Simulation summary

## CdAl (space group R-3m)
rSCAN results
near-Fermi-level density of states (DOS, window half-width ≈ 0.2 eV): 0.333 states/eV per atom

## ordered FeSn₀.₂₅Si₀.₇₅ (space group R3, rhombohedral)
DFT (PBEsol) results
near-Fermi-level density of states (DOS, window half-width ≈ 0.2 eV): 0.882 states/eV per atom
spin polarisation near the Fermi level: -64.79 %
maximum site-projected spin moment: 1.370 μ_B

## CoNi₂Pd (space group Cmmm, orthorhombic)
DFT (PBE) results
near-Fermi-level density of states (DOS, window half-width ≈ 0.2 eV): 1.436 states/eV per atom
average Fermi velocity: 2.308 10⁵ m/s
spin polarisation near the Fermi level: -78.07 %
maximum site-projected spin moment: 1.862 μ_B
direction-averaged Drude plasma frequency: 5.896 eV
directionally averaged resistivity–mean free path product: 6.123 10⁻¹⁶ Ω m²

## HfTa₂Nb₂C₅ (space group Cm, monoclinic), under biaxial strain of +0.8% in the (001) plane
DFT (r2SCAN) results
near-Fermi-level density of states (DOS, window half-width ≈ 0.2 eV): 0.304 states/eV per atom

## RhPtCu₂ (space group P4/mmm, tetragonal), cell parameters taken from RhPtAl₂
DFT (PBE) results
near-Fermi-level density of states (DOS, window half-width ≈ 0.2 eV): 1.447 states/eV per atom
average Fermi velocity: 2.462 10⁵ m/s
spin polarisation near the Fermi level: -24.02 %
maximum site-projected spin moment: 0.471 μ_B

## RuCuAl₂ (space group Cmme, orthorhombic), uniaxial strain ∥ [100]: +2.4%, transverse dimensions constant
WC results
near-Fermi-level density of states (DOS, window half-width ≈ 0.2 eV): 0.519 states/eV per atom

## Os₄CdB₄Pb (space group Cmmm, orthorhombic)
DFT (r2SCAN) results
near-Fermi-level density of states (DOS, window half-width ≈ 0.2 eV): 0.496 states/eV per atom

## Ba2SiNbS6 (space group P-3m1)
DFT (PBE) results
near-Fermi-level density of states (DOS, window half-width ≈ 0.2 eV): 0.306 states/eV per atom

## CoPd₃GeSi₃ (space group Pm, monoclinic), at 4 gigapascals
DFT (PBE) results
near-Fermi-level density of states (DOS, window half-width ≈ 0.2 eV): 0.291 states/eV per atom

## Sn₂CGe (space group P3m1, trigonal)
DFT (PBE) results
near-Fermi-level density of states (DOS, window half-width ≈ 0.2 eV): 0.234 states/eV per atom

## VNbO4 (space group Cmmm), +1.6% biaxial strain in the (001) plane
DFT (PBEsol) results
near-Fermi-level density of states (DOS, window half-width ≈ 0.2 eV): 0.524 states/eV per atom
spin polarisation near the Fermi level: 79.67 %
maximum site-projected spin moment: 1.447 μ_B
elastic strain energy: 5.986 meV atom⁻¹
average of the two in-plane principal stresses (tension taken as positive): 5.902 GPa

## Fe2Ni (space group C2/m), +1% biaxial strain in the (001) plane
DFT (PBEsol) results
near-Fermi-level density of states (DOS, window half-width ≈ 0.2 eV): 0.945 states/eV per atom
spin polarisation near the Fermi level: -15.45 %
maximum site-projected spin moment: 2.503 μ_B
elastic strain energy: 1.318 meV atom⁻¹
average of the two in-plane principal stresses (tension taken as positive): 1.712 GPa

## YPb₃ (space group Pm3̄m, cubic)
DFT (PBEsol) results
near-Fermi-level density of states (DOS, window half-width ≈ 0.2 eV): 0.589 states/eV per atom
Voigt–Reuss–Hill shear modulus: 12.40 GPa
Hill-averaged Young's modulus: 34.67 GPa
elastic modulus C11: 62.95 GPa
elastic modulus C12: 53.36 GPa
elastic modulus C44: 22.93 GPa

## Ag₂CuAl (space group P3m1, trigonal)
DFT (LDA) results
near-Fermi-level density of states (DOS, window half-width ≈ 0.2 eV): 0.204 states/eV per atom

## RhSi (space group P2₁/c, monoclinic), ε_[001] = -2.4%, uniaxial
DFT (PBEsol) results
remark: doubtful: the average over energy may be far from the value at the Fermi level itself, and can even change the other way
near-Fermi-level density of states (DOS, window half-width ≈ 0.2 eV): 0.079 states/eV per atom

## ScC₂ (space group P6/mmm, hexagonal)
DFT (PBE) results
near-Fermi-level density of states (DOS, window half-width ≈ 0.2 eV): 0.346 states/eV per atom
average Fermi velocity: 6.380 10⁵ m/s